1. monoclinic hafnium oxide, substitutional In on the Hf site complexed with substitutional Sn on the Hf site, charge -1, atom: Sn with 7 O at 2.04 to 2.43 Å, part of the defect: r2SCAN ΔSCF (remark: such values missed their lab check, which had only other elements) Sn 3d binding energy minus that of tin substituting for hafnium in charge state 0 -0.23 eV, initial-state term of ΔEB(Sn 3d) (reference: Sn on the Hf site, defect charge 0) -0.24 eV, final-state contribution to the Sn 3d core-level shift relative to Sn on the Hf site in charge state 0 0.01 eV
2. amorphous Si3N4 surface terminated with 4.3 NH2 and 4.3 NH groups per nm², gain peak (mostly the antisymmetric C-H stretch of CH3 bonded to N) in the infrared difference spectrum (after less before, reacting groups only, field normal to the surface, 20 cm-1 line width) of the step N-H* + Hf(NMe2)4 → N-Hf(NMe2)3* + HNMe2, slab model with a cell area of 1.2 nm²: r2SCAN+rVV10 (remark: such values missed their lab check in r2SCAN+rVV10; one small patch, and a learned potential made the glass; the product may have lower forms) harm. freq. 2965 1/cm
3. wurtzite ZnO [P63mc], Pb on Zn's site, neutral, 1e20 defects/cm³, 300 K, relaxation-time approximation: HSE06 (partly with r2SCAN force constants) + T-matrix and Boltzmann transport (remark: the same calculation in r2SCAN missed its lab check) upper cutoff frequency for 50% of the cumulative phonon thermal conductivity 2.8 THz, phonon mean free path (MFP) at which cumulative κ reaches 50% of the total 38 nm
4. formation of OH* and H* from H2O* on the Ru(0001) slab with Cp preadsorbed at a surface density of 1.9 nm⁻², periodic surface cell of 1.59 square nanometres: RPBE//rev-vdW-DF2 (remark: not checked against measurements) reaction energy for separately adsorbed reactants and products -0.34 eV
5. Ge(100)-(2×1), with one Cl on each dimer atom, after replacing 1.6 Cl per nm² by F, removal of one surface atom as GeF(g), 1.28 nm² cell: r2SCAN+rVV10 (remark: not checked against measurements; an upper bound) removal energy of the most easily removed site found, with surface species providing any ligands 4.52 eV
6. outward diffusive transport of nitrogen at the stepped (211)-oriented Ir surface, most weakly bound atom of a 5.5 atoms/nm² N adlayer (4 per cell), the rest remaining adsorbed, from its most stable site at a depth of 2.15–4.3 Å to its most stable subsurface site within 2.15 Å of the surface: rev-vdW-DF2 (remark: not checked against measurements) overall ΔE‡ (no ZPE correction) 1.64 eV, ZPE-corrected barrier minus uncorrected barrier -0.04 eV, pre-exponential factor k0 of the rate coefficient at 300 °C 9.6e+12 s⁻¹
7. substitutional K on the Ti site in amorphous Ti42C17N41, mean across local environments, one per site: r2SCAN (remark: not checked against measurements; a learned potential made the glass; some hops differ from the host atom's; only 1 site gave a value; sites were chosen for an easy hop of the host's atom) solute–vacancy binding energy for an adjacent Ti vacancy (positive = attraction) 0.98 eV
8. WS2, recoiling W atom, 2H polytype, bonded to 6 S, 150-atom cell at 0 K, at r2SCAN+rVV10's lattice, kicked along [0.69 0.31 -1 -0.51], 31° from pointing at a bonded neighbour, on a line that passes 1.2 Å from the S atom 2.1 Å ahead, one trajectory after a recoil of 17.2 eV: HSE06 on r2SCAN geometries (remark: not checked against measurements) E_stored (relaxed defect configuration) 10.24 eV
9. w-Al0.67Sc0.33N(0001) capacitor (Mo(110) electrodes, shorted, V = 0), 8 cation planes thick, ordered alloy with zigzag chains of the rarer cation, bcc Mo strained to fit the film, single domain, with Mg in place of all the outermost cations at its top interface: LDA on r2SCAN+rVV10 geometries (remark: not checked against measurements; an interface reacted) difference in average electron barrier height of the two interfaces (polarization up minus down) -0.52 eV, energy of the up-polarized state relative to the down-polarized state 0.82 J/m2
10. the gas-phase protolysis TaI5 + HN(CH3)2 → Ta(N(CH3)2)I4 + HI: ωB97X-D3(BJ) TS entropy at 298 K and 1 bar relative to separated reactants (singlet pathway, step 1 of 2) -179.0 J/(mol K), ΔZPVE (TS minus isolated reactants, singlet PES, step 1 of 2) 5.5 kJ mol⁻¹
11. Mg- and Nb-codoped o-Hf0.5Zr0.5O2 (Pca2₁), Mg at 6.25% and Nb at 12.5% of the cation sublattice, fully relaxed, single Hf13Zr13Nb4Mg2O64 SQS: r2SCAN+rVV10 density ρ 7.765 g/cm3, effective infrared-active mode frequency 301 1/cm
12. α-cristobalite SiO2(101) with 4.9 single silanols per nm², reaction O-AlCl2* + N2H4 → O-AlCl(NHNH2)* + HCl (co-reactant's ligand exchange; following O-H* + AlCl3 → O-AlCl2* + HCl; the grafted Al is bonded to one O and one OH of the surface), 1.63 nm² cell: HSE06-D3(BJ)//r2SCAN+rVV10 (remark: the saddle covers only part of the step) calculated band gap of the thin slab at the transition state (surface states included) 5.10 eV
13. IrSi [Pnma], dissolved Mo, rich limits set by the pure elements or spontaneous vacancies, ignoring other compounds: r2SCAN (remark: this method missed its lab check; this route is in doubt) activation energy for Ir-vacancy-mediated diffusion at equilibrium under Ir-rich conditions, referenced to the most stable site 4.91 eV, Si-rich equilibrium activation enthalpy of diffusion via V_Ir, with its most stable site as the zero of energy 3.06 eV
14. aluminum (100) surface, bare before adsorption, with 3.1 × 10¹⁴ N atoms/cm² adsorbed, reaction NH3(g) → N(surface) + 3/2 H2(g), in-plane supercell area: 1.27 nm2: RPBE//r2SCAN+rVV10 (remark: r2SCAN+rVV10 missed its lab check; a rebuilt layer, which a real surface needn't reach) coverage-averaged reaction energy, 0 → this coverage -0.26 eV
15. luzonite Ga3AlAs4 [P-43m], Se on As's site, an ordered alloy: HSE06 (remark: this method missed its lab check) highest stable defect charge state 1 e, lowest charge state that is stable 0.00 e
16. alpha-Al2O3 [R-3c], vanadium (V, which isn't a vacancy) on Al's site, charge +1, spin 1/2, about C1 symmetry, nucleus: Al with 6 O at 1.85 to 1.96 Å, 3.28 Å from the atom with the most spin: PBEsol on HSE06 geometries (remark: the sign means little, as η is near 1) ²⁷Al quadrupolar coupling constant -1.34 MHz
17. oxygen vacancy with added fluorine near the interface between Si4O5N2 and (001) silicon, distance from interface 1 into the amorphous Si4O5N2: 1.5 Å: r2SCAN (remark: one site in one model; the passivant doesn't stay bonded at the defect; not checked against measurements) E_bind (isolated F atom reference, EF = E_CBM(Si), > 0 if bound) 4.59 eV
18. Mo(110) with O occupying threefold hollows at half-monolayer coverage, (2×1), band of the bend of SH bonded to three Mo (the lower in wavenumber of 2 such; one mode per cell) at the reacting site after the step H2S → SH* + H* (H2S dissociates at a bond to H), slab model with a cell area of 1.1 nm²: rev-vdW-DF2 (remark: not checked against measurements; the product may have lower forms) integrated IR absorption intensity per cell, polarised along the surface normal 0.0 km/mol
19. gaseous GeMeCl, name: chloro(methyl)germanium: binary-encounter-Bethe (BEB) theory on G0W0 levels//ωB97X-D3(BJ) (remark: not checked against measurements) electron-impact ionisation rate coefficient for Maxwellian electrons at kT = 2 eV 3.8e-16 m³/s, electron-impact ionisation rate coefficient for Maxwellian electrons at kT = 3 eV 2.9e-15 m³/s, electron-impact ionisation rate coefficient for Maxwellian electrons at kT = 5 eV 1.8e-14 m³/s, electron-impact ionisation rate coefficient for Maxwellian electrons at kT = 10 eV 8.4e-14 m³/s
20. cubic osmium monosilicide (OsSi) [Pm-3m, No. 221], free-standing wire, 1.15 nm across and running along [100],, 24 atoms per unit cell, composition Os12Si12, T = 300 K, transport along the wire axis: RPBE on rescaled r2SCAN geometries (remark: not checked against measurements; run without spin, though it may be magnetic) ballistic conductance G with a rigid -0.2 eV shift of the Fermi level 9.80 G₀, ballistic conductance G with a rigid -0.1 eV shift of the Fermi level 10.3 G₀, ballistic conductance G with a rigid +0.1 eV shift of the Fermi level 11.2 G₀, ballistic conductance G with a rigid +0.2 eV shift of the Fermi level 10.7 G₀
21. gaseous W(NH3), name: amminetungsten: binary-encounter-Bethe (BEB) theory on G0W0 levels//ωB97X-D3(BJ) (remark: not checked against measurements) total electron-impact ionization cross section at 50 eV 13.2 Å², total electron-impact ionization cross section at 70 eV 12.8 Å², total electron-impact ionization cross section at 100 eV 11.7 Å², total electron-impact ionization cross section at 200 eV 8.71 Å², total electron-impact ionization cross section at 500 eV 4.91 Å², total electron-impact ionization cross section at 1000 eV 2.93 Å²
22. amorphous In-Ga-Zn oxide (In:Ga:Zn = 1:1:2), In atom (with a share of the trapped electrons; neighbours O at 2.22, 2.26 and 2.29 Å; H at 2.09 Å; nearest metal Zn at 2.74 Å; 2.09 Å from the defect) at an O vacancy holding one H (charge -1; as H on metal; the missing O was bonded to 1 In, 1 Ga and 1 Zn; nearest metals Ga at 1.7 Å, In at 2.2 Å, Zn at 2.4 Å, Zn at 3.1 Å and Zn at 3.2 Å): r2SCAN ΔSCF (remark: not checked against measurements; a learned potential made the glass; it may ionize in a larger cell; metals trap two of the electrons, and in HSE06 such forms are almost never as stable as charge +1; without the cell's charged background, about 0.2 eV higher per unit of positive charge) In 3d binding energy relative to the average for indium in the defect-free film -0.51 eV
23. InGaZnO4 (amorphous, low density, 5.24 g/cm³), O atom (of those within 4 Å) whose 1s level changes most at an O vacancy (charge +2): HSE06 ΔSCF on r2SCAN geometries (remark: not checked against measurements; a learned potential made the glass; without the cell's charged background, about 0.2 eV higher per unit of positive charge; some sites aren't minima in HSE06; most sites include a lasting rearrangement of the glass) mean O 1s binding energy of 35 sites minus that of all O atoms in the defect-free film 0.38 eV, lowest O 1s core-level shift among 35 sites, relative to the mean O 1s binding energy of the defect-free film -1.07 eV, maximum ΔEB(O 1s) over 35 sites, referenced to the mean for O in the defect-free film 1.38 eV, ΔEB(O 1s) averaged over the 3 sites with a first coordination shell of 2 In and 1 Ga, measured from the mean O value in the film without defects 0.78 eV
24. unpassivated (110) face of rutile-structured SnO2, ordered monolayer of the phosphonic acid C4H11O3P (R-PO(OH)2 → RPO3H* + H*, R = butyl, H* on a surface anion): optB88-vdW on rev-vdW-DF2 geometries (remark: this kind of calculation missed its lab check; sensitive to the slab's thickness; at one density or more, not every molecule is bonded to the surface; at one density or more, protons moved, so the layer isn't quite the equation's product; at one density or more, a proton has passed between the heads, so the equation gives their average form) surface coverage that minimizes the energy per molecule (out of 2.33, 3.11 and 4.66) 2.33 molecules/nm²